At the DFT (r2SCAN) level, P substituting for O (site 7 of 8) in AgNb3O8 [Cm] (1 in 24) shows a substitution energy of 6.1 eV.